Cu₂CoPbO₄ (space group P4/mmm, tetragonal); r2SCAN; formation energy -0.84 eV/atom